DFT results

(110) SrLa4Ag5 surface (P4/mmm), 10.7-Å-thick slab by AM05 (remark: doubtful: it includes the strain energy of another functional's geometry) -> specific surface energy 0.9 J m⁻²
Sr2SiS4 (P21/m), iodine atom occupying a sulfur lattice site (site 2 of 3), 1 in every 16 substituted by TASK -> total spin magnetic moment of the cell 1 μB, maximum local spin moment 0.278 μB
InGaAsSb (P3m1) by r2SCAN meta-GGA -> bulk elastic modulus 55 GPa
Hg6SSe5 (P1) by HSE06 hybrid DFT -> theoretical highest occupied to lowest unoccupied eigenvalue gap 0.000 eV
SrSiVBiO8 (P3) by GW (G0W0 from HSE06) -> theoretical band gap 3.7 eV
NiAs-type SnCu (P63/mmc), Mn substituting for Sn, 1 in 16 by DFT-LDA -> density of states within about 0.4 eV of the Fermi energy 0.359 states/eV per atom, spin polarisation of the electronic states near the Fermi level -8.65 %, total spin magnetic moment of the cell 4.428 μB, maximum local spin moment 3.920 μB
antiperovskite MgCo3C (Pm-3m), Li substituting for Mg, 1 in 8 by optPBE-vdW (remark: doubtful) -> total spin magnetic moment of the cell 9.071 μB
Y2TeSe (P4mm), neutral vacancy on the yttrium sublattice (next to 4 Se and 2 Te), 32-atom cell, chemical potentials of the pure elements by DFT (PBEsol) -> energy of formation 1.5 eV
Cu3VSTe3 (R3m) by r2SCAN meta-GGA -> hole effective mass (harmonic mean over directions) 0.385 m_e, Voigt–Reuss–Hill shear modulus 23.05 GPa, Young's modulus (Voigt–Reuss–Hill average) 57.49 GPa, elastic constant C11 75.70 GPa, elastic constant C12 25.83 GPa, elastic constant C13 20.47 GPa
Ba2Zr3O8 (C2/m) by r2SCAN meta-GGA -> volume per atom 17 Å^3/atom
K2TlAsCl6 (R3) by evGW0@PBEsol -> theoretical largest spacing between adjacent energy levels near the Fermi level 3.754 eV, theoretical highest occupied to lowest unoccupied eigenvalue gap 3.754 eV
W3Mo (I4/mmm), (100) surface, 8.9 Å film by r2SCAN meta-GGA -> specific surface energy 3.4 J m⁻²
Dy2IrRu3Si4 (C222) by r2SCAN meta-GGA (remark: doubtful: it includes the strain energy of another functional's geometry) -> ΔH_f -1.0 eV atom⁻¹
BaWO4 (P21/m), nitrogen atom occupying an oxygen lattice site (site 2 of 3), 1 in every 16 substituted by r2SCAN meta-GGA -> ΔE_sub 4.7 eV
Hf2SnSb3 (P-4m2), neutral Sb vacancy (8-fold site), 24-atom cell by r2SCAN meta-GGA -> density of states within about 0.4 eV of the Fermi energy 0.407 states/eV per atom
ScPtGe (Pnma) by DFT-LDA -> density of states within about 0.4 eV of the Fermi energy 0.439 states/eV per atom
K2TlInO4 (P2/m), neutral vacancy on the thallium sublattice, 32-atom cell, chemical potentials of the pure elements by BLYP+D3(BJ) (remark: doubtful: it includes the strain energy of another functional's geometry) -> energy of formation 6.2 eV
W3Mo2S7Se3 (Cm), atomically thin sheet, layer number N = 1 by vdW-DF3-opt2 (remark: doubtful: it includes the strain energy of another functional's geometry) -> ΔH_f -0.8 eV atom⁻¹
Sc3Sb2S (P-3m1), neutral vacancy on the antimony sublattice, 24-atom supercell by DFT-LDA -> density of states within about 0.4 eV of the Fermi energy 0.503 states/eV per atom
Cs2LiMnO4 (Cmc21), chlorine atom occupying an oxygen lattice site (site 2 of 3), 1 in every 16 substituted by HSE03 -> theoretical largest spacing between adjacent energy levels near the Fermi level 3.193 eV, theoretical highest occupied to lowest unoccupied eigenvalue gap 3.193 eV, total spin magnetic moment of the cell 9 μB, maximum local spin moment 2.405 μB
Hf4VC5 (R-3m), neutral Hf vacancy (site 1 of 2), 30-atom cell by r2SCAN meta-GGA -> density of states within about 0.4 eV of the Fermi energy 0.393 states/eV per atom
(110) Cs2Al2P2S surface (C2/m), 11.2-Å-thick slab by DFT-LDA -> ionization energy 3.4 eV
Ti2Ru (Fmmm) by r2SCAN meta-GGA -> theoretical band gap 0.0 eV
Ti3Mo13 (Amm2), neutral Mo vacancy (site 4 of 7), 32-atom cell by HSE12s -> density of states within about 0.4 eV of the Fermi energy 0.638 states/eV per atom